Calculated properties

NaCaAs [F-43m]
functional: r2SCAN+rVV10
energy of formation: -1.04 eV per atom